Simulation summary

formula  space group  functional  Hf 5d PDOS per atom integrated over occupied states  EF-referenced center of mass of the occupied Hf 5d partial DOS [eV]  Fe 3d PDOS per atom integrated over occupied states  EF-referenced center of mass of the occupied Fe 3d partial DOS [eV]  B 2p PDOS per atom integrated over occupied states  EF-referenced center of mass of the occupied B 2p partial DOS [eV]
tetragonal Hf2FeB2  P4/mbm, #127  DFT-r2SCAN  3.0  -2.86  6.8  -1.74  2.6  -3.16